First-principles data

orthorhombic Pt₂TiSiS₆ (space group Cmcm) by r2SCAN+rVV10 (remark: the magnetic order is undecided) => net spin moment 0.00 μ_B/atom
HfSn2O6 (space group I4/mmm) by r2SCAN+rVV10 => formation enthalpy -2.37 eV atom⁻¹
orthorhombic NbVO₅ (space group Pnma) by r2SCAN+rVV10 => formation enthalpy -2.73 eV atom⁻¹
triclinic Zr₂Sn₄Ta₂O₁₃ (space group P1) by r2SCAN meta-GGA => formation enthalpy -2.59 eV atom⁻¹
(001)-oriented monoclinic Rb₃K(BF₄)₄ surface (space group Pm) by r2SCAN meta-GGA => surface energy γ 0.15 J/m2
triclinic BaFeTe₃ (space group P1) by r2SCAN meta-GGA => formation enthalpy -0.84 eV atom⁻¹
monoclinic MgZrAs₂Se₆ (space group P2₁/c) by r2SCAN+rVV10 => computed direct band gap 1.01 eV
orthorhombic CaSn₂ (space group Cmcm) by r2SCAN+rVV10 => net spin moment 0.00 μ_B/atom
trigonal LaBiO₂ (space group P3̄) by r2SCAN+rVV10 => volume per atom 20.8 Å³/atom
rhombohedral Pb₂PoS (space group R3̄m) by HSE06 with spin-orbit coupling => computed band gap 0.00 eV
TiMoFe4 (space group F-43m) by r2SCAN meta-GGA => shear modulus of elasticity 97 GPa, modulus of elasticity 242 GPa
cubic Cu₆ThO₈ (space group Fm3̄m) by r2SCAN+U => largest local moment 0.62 μ_B, magnetization 0.00 T, energy gain of the FM state over the most stable alternative spin configuration -54 meV per magnetic atom
GaSnTaO6 (space group Pna21) by r2SCAN+rVV10 => volume per atom 11.0 Å³/atom
CaMn4Fe3O12 (space group Im-3), (321) surface by r2SCAN meta-GGA (remark: perhaps lowered by a distortion) => surface energy γ 1.08 J/m2
triclinic Ca₄ZrSi₄O₁₄·5H₂O (space group P1) by r2SCAN+rVV10 => net spin moment 0.00 μ_B/atom
triclinic Ga₂Si (space group P1̄) by r2SCAN meta-GGA => formation enthalpy 0.12 eV atom⁻¹
orthorhombic RbTlI₂Br₂ (space group Pnna) by r2SCAN meta-GGA => clamped-ion permittivity ε∞ computed with the r2SCAN functional 3.06
cubic Fe₃InO₆ (space group Ia3̄) by r2SCAN+U => computed band gap 2.30 eV
Ba3WInP4 (space group I4/mcm) by r2SCAN meta-GGA => mass density 5.32 g/cm^3, formation energy with respect to competing phases 284 meV/atom, atomisation energy per atom 4.04 eV atom⁻¹, DOS at EF 0.58 per eV per atom
cubic Li₃Mn₈Al₅ (space group Pm3̄m) by r2SCAN meta-GGA => formation enthalpy -0.13 eV atom⁻¹
triclinic SnSi₂O₅ (space group P1̄) by r2SCAN+rVV10 => computed direct band gap 3.14 eV
BaBe(CO3)2 (space group I-42d) by HSE06 hybrid DFT => modulus of elasticity (HSE06) 76 GPa, shear modulus of elasticity 30 GPa, K 59 GPa, minimum shear modulus 13.7 GPa, fraction of the volume contraction along the least compressible direction 6.1 %
monoclinic GeIrF₈ (space group C2/c) by r2SCAN+rVV10 => mass density 5.79 g/cm^3, formation energy with respect to competing phases 6 meV/atom, atomisation energy per atom 3.95 eV atom⁻¹
orthorhombic Ca₃Ag₄Si₃ (space group Pmc2₁) by r2SCAN meta-GGA => net spin moment 0.00 μ_B/atom
orthorhombic Ga₂ReN₃ (space group Cmc2₁) by r2SCAN meta-GGA => mass density 8.82 g/cm^3, formation energy with respect to competing phases 389 meV/atom, atomisation energy per atom 4.67 eV atom⁻¹
Ag2PtMoTe6 (space group P3) by r2SCAN+rVV10 => computed band gap 0.00 eV
monoclinic NaBa₂B₁₇C (space group Cm) by r2SCAN meta-GGA => shear modulus of elasticity 129 GPa, modulus of elasticity 301 GPa
rhombohedral Mg₃ScN₃ (space group R3̄) by r2SCAN meta-GGA => net spin moment 0.00 μ_B/atom
Ni14O13F2 (space group P-3m1) by r2SCAN+U+rVV10 => formation enthalpy -1.33 eV atom⁻¹
monoclinic Y₂Mn₃Ru₃Al₂B₂ (space group Cm) by r2SCAN meta-GGA => mass density 6.54 g/cm^3, formation energy with respect to competing phases 100 meV/atom, atomisation energy per atom 5.12 eV atom⁻¹, DOS at EF 0.63 per eV per atom
L10 NiPt (space group P4/mmm) by OFR2 => volume per atom 12.9 Å³/atom
orthorhombic Fe₃AlO₆ (space group Pna2₁) by r2SCAN+U => bulk modulus 192 GPa